Within DFT-HSE06, RaB2SnO6 [R-3] is found to have a theoretical width of the largest electronic gap close to EF of 5.500 eV and a theoretical energy separation between the highest filled and lowest empty states of 5.500 eV.
Pb substituting for In (site 3 of 4) in In4NP2As [P1] (1 in 16) was studied in mBEEF (remark: doubtful: the moment doesn't fit the electron count, so bands are partly filled on this k-mesh), where its theoretical width of the largest electronic gap close to EF equals 0.728 eV and its theoretical energy separation between the highest filled and lowest empty states equals 0.000 eV.